Calculated properties

orthorhombic FePbSn (Ima2) by DFT-HSE06 -> net magnetic moment μ 0.9 μB/atom
orthorhombic Ag<sub>2</sub>NbTa<sub>3</sub>W<sub>2</sub> (Pmm2), at 3 GPa by AM05 -> mean density of states in a window of roughly ±0.2 eV centred on E<sub>F</sub> 0.829 states/eV per atom
PbCdTe2 (C2/m) by DFT-PBEsol -> formation enthalpy -0.3 eV atom⁻¹
rhombohedral CdO<sub>6</sub>Sc<sub>2</sub>Sn (R3), +1% uniaxial strain along [0001] by DFT-r2SCAN -> length of lattice vector a 5.420 Å, c 14.71 Å, D<sub>calc</sub> 5.552 g/cm³, average distance from each atom to its closest neighbor 2.076 Å, distance from scandium to the closest atom in its first coordination shell 2.057 Å, d<sub>max</sub> from Sc to its first coordination shell 2.216 Å
HfZr4Zn5 (P4/mmm), -0.8% uniaxial strain along [100] by vdW-DF -> mean density of states in a window of roughly ±0.2 eV centred on E<sub>F</sub> 0.297 states/eV per atom
rhombohedral CaS<sub>3</sub>Sb (R-3) by PBEsol+D3(BJ) (remark: doubtful: it includes the strain energy of another functional's geometry) -> formation enthalpy -0.9 eV atom⁻¹
rhombohedral F<sub>6</sub>GeTe (R-3), at 15 GPa by PBE0 -> calculated direct gap E<sub>g</sub>,dir 3.935 eV
Zr4Ti4ZnAg3 (I4mm) by DFT-PBEsol -> mean density of states in a window of roughly ±0.4 eV centred on E<sub>F</sub> 0.917 states/eV per atom
L10 FeGaNi<sub>2</sub> by DFT-r2SCAN (remark: doubtful: it relaxed to a cell whose proportions differ from the given one's by over 8%) -> net magnetic moment μ 1.0 μB/atom [experiment: FeGaNi2 (orthorhombic martensite): saturation moment per atom = 0.792 μB (5 K)]
tetragonal Co<sub>3</sub>Fe<sub>3</sub>Ni (I4mm), +2.4% biaxial strain in the (110) plane, other dimensions held by DFT-HSE06 -> calculated energy band gap 0.0 eV
σ-AlTa<sub>2</sub> (P4<sub>2</sub>/mnm) by DFT-PBEsol -> V/N 17 Å³ per atom
cubic O<sub>6</sub>ScSn<sub>2</sub>Ta (Fm-3m) by SCAN -> V/N 13 Å³ per atom
hexagonal Al<sub>3</sub>Pd<sub>2</sub>Y (P6/mmm) by r2SCAN+D3(BJ) -> formation enthalpy -0.9 eV atom⁻¹
orthorhombic Sb<sub>4</sub>SeTe<sub>5</sub> (Imm2), at 1.5 GPa by PET-MAD-S 1.6 (machine-learned potential) -> V/N 30 Å³ per atom
Ti2RhAl5 (C2/m) by DFT-PBEsol -> formation enthalpy -0.4 eV atom⁻¹
rhombohedral Hf<sub>2</sub>O<sub>6</sub>SnSr (R3) by DFT-r2SCAN -> hole effective mass m<sub>h</sub>* harmonically averaged over directions 1.158 m0, Hill shear modulus 36.70 GPa, Hill Young's modulus E<sub>H</sub> 94.54 GPa, C11 194.8 GPa, C12 92.19 GPa